First-principles data

compound & space group & case & method & remark & result \\
\hline
Fe5PtNi6 & Immm & - & EAM (force field) & - & arithmetic mean of the Voigt and Reuss shear moduli 54.69 GPa; VRH Young's modulus 147.1 GPa; ν$_{VRH}$ 0.345; longitudinal sound speed in the polycrystalline material 4.774 km/s; polycrystalline transverse sound velocity 2.324 km/s; Debye temperature from elastic wave velocities 346.5 K \\
Fe$_5$PtPd$_3$Ni & #99 & - & EAM (force field) & - & arithmetic mean of the Voigt and Reuss shear moduli 54.03 GPa; VRH Young's modulus 146.8 GPa; second-order elastic constant C$_{11}$ 255.2 GPa; second-order elastic constant C$_{12}$ 109.7 GPa; second-order elastic constant C$_{13}$ 160.3 GPa; second-order elastic constant C$_{33}$ 192.1 GPa \\
CsClF & I4/mmm & - & SevenNet-0 (machine-learned potential) & - & arithmetic mean of the Voigt and Reuss shear moduli 4.11 GPa; VRH Young's modulus 11.24 GPa; second-order elastic constant C$_{11}$ 20.23 GPa; second-order elastic constant C$_{12}$ 10.40 GPa; second-order elastic constant C$_{13}$ 8.82 GPa; second-order elastic constant C$_{33}$ 32.46 GPa \\
CdCoSe$_2$ & #115 & - & rVV10 & not the ground state & arithmetic mean of the Voigt and Reuss shear moduli 10.54 GPa; VRH Young's modulus 27.84 GPa; second-order elastic constant C$_{11}$ 55.75 GPa; second-order elastic constant C$_{12}$ 20.64 GPa; second-order elastic constant C$_{13}$ 19.44 GPa; second-order elastic constant C$_{33}$ 24.64 GPa \\
NiZrO$_3$ & #148 & - & MACE-MPA-0 (machine-learned potential) & - & arithmetic mean of the Voigt and Reuss shear moduli 68.89 GPa; VRH Young's modulus 179.4 GPa; second-order elastic constant C$_{11}$ 265.7 GPa; second-order elastic constant C$_{12}$ 136.4 GPa; second-order elastic constant C$_{13}$ 89.21 GPa; second-order elastic constant C$_{33}$ 217.2 GPa \\
U$_2$Ru$_2$Ga & #127 & - & PET-OMat-S (machine-learned potential) & - & arithmetic mean of the Voigt and Reuss shear moduli 36.07 GPa; VRH Young's modulus 100.2 GPa; second-order elastic constant C$_{11}$ 190.2 GPa; second-order elastic constant C$_{12}$ 124.7 GPa; second-order elastic constant C$_{13}$ 136.7 GPa; second-order elastic constant C$_{33}$ 173.6 GPa \\
MgCrRh$_2$ & #123 & - & PET-OMat-S (machine-learned potential) & - & arithmetic mean of the Voigt and Reuss shear moduli 56.19 GPa; VRH Young's modulus 148.0 GPa; second-order elastic constant C$_{11}$ 200.5 GPa; second-order elastic constant C$_{12}$ 110.2 GPa; second-order elastic constant C$_{13}$ 121.0 GPa; second-order elastic constant C$_{33}$ 137.3 GPa \\
Pt3Ni4 & R3 & - & EAM (force field) & - & arithmetic mean of the Voigt and Reuss shear moduli 54.74 GPa; VRH Young's modulus 150.8 GPa; second-order elastic constant C$_{11}$ 300.3 GPa; second-order elastic constant C$_{12}$ 169.9 GPa; second-order elastic constant C$_{13}$ 150.5 GPa; second-order elastic constant C$_{33}$ 309.7 GPa \\
PdSnSe$_4$ & #12 & starting from the P-1 structure & rVV10 & - & arithmetic mean of the Voigt and Reuss shear moduli 18.04 GPa; VRH Young's modulus 47.80 GPa; energy per atom referenced to the C2/m structure 0.00 meV atom⁻¹; ν$_{VRH}$ 0.325 \\
Mo$_5$Mn$_3$ & #123 & - & PET-OMat-S (machine-learned potential) & - & arithmetic mean of the Voigt and Reuss shear moduli 55.72 GPa; VRH Young's modulus 150.1 GPa; second-order elastic constant C$_{11}$ 225.4 GPa; second-order elastic constant C$_{12}$ 124.3 GPa; second-order elastic constant C$_{13}$ 121.4 GPa; second-order elastic constant C$_{33}$ 288.6 GPa \\
HfTa$_2$Fe$_3$ & #123 & - & PET-OMat-S (machine-learned potential) & - & arithmetic mean of the Voigt and Reuss shear moduli 66.17 GPa; VRH Young's modulus 177.8 GPa; second-order elastic constant C$_{11}$ 291.6 GPa; second-order elastic constant C$_{12}$ 140.7 GPa; second-order elastic constant C$_{13}$ 140.0 GPa; second-order elastic constant C$_{33}$ 279.3 GPa \\
CuNbO$_3$ & #14 & - & MACE-MPA-0+D3(BJ) (machine-learned potential) & - & arithmetic mean of the Voigt and Reuss shear moduli 48.04 GPa; VRH Young's modulus 130.8 GPa; ν$_{VRH}$ 0.362; longitudinal sound speed in the polycrystalline material 6.094 km/s; polycrystalline transverse sound velocity 2.836 km/s; Debye temperature from elastic wave velocities 422.9 K \\
YTaN$_2$O & #46 & - & MACE-MPA-0 (machine-learned potential) & - & arithmetic mean of the Voigt and Reuss shear moduli 101.9 GPa; VRH Young's modulus 259.0 GPa; energy per atom referenced to the P21/c structure 44.43 meV atom⁻¹; ν$_{VRH}$ 0.271; longitudinal sound speed in the polycrystalline material 6.290 km/s; polycrystalline transverse sound velocity 3.527 km/s \\
CdMg$_3$Se$_2$Te$_2$ & #160 & - & MACE-MPA-0 (machine-learned potential) & - & arithmetic mean of the Voigt and Reuss shear moduli 14.42 GPa; VRH Young's modulus 38.61 GPa; second-order elastic constant C$_{11}$ 62.63 GPa; second-order elastic constant C$_{12}$ 30.37 GPa; second-order elastic constant C$_{13}$ 25.89 GPa; second-order elastic constant C$_{33}$ 69.67 GPa \\
Pt$_4$Co$_2$PdNi & #38 & - & EAM (force field) & - & arithmetic mean of the Voigt and Reuss shear moduli 48.82 GPa; VRH Young's modulus 136.2 GPa; ν$_{VRH}$ 0.395; longitudinal sound speed in the polycrystalline material 4.123 km/s; polycrystalline transverse sound velocity 1.719 km/s; Debye temperature from elastic wave velocities 244.0 K \\
Ge8H19AlCl2N2 & P21 & - & rVV10 & - & arithmetic mean of the Voigt and Reuss shear moduli 3.03 GPa; VRH Young's modulus 8.11 GPa; ν$_{VRH}$ 0.339 \\